First-principles data

LuAl2BO6 (R32) was studied in DFT (PBE) (remark: doubtful), where its harmonic mean of the directional hole effective masses equals 1.905 mₑ.
Within DFT-LDA, Ta2O5 (Pmm2) (+1.6% biaxial strain in the (001) plane, other dimensions held) is found to have a harmonic mean of the directional hole effective masses of 1.832 mₑ, a strain energy Es of 9.001 meV atom⁻¹ and a mean biaxial stress (tension positive) of 7.691 GPa.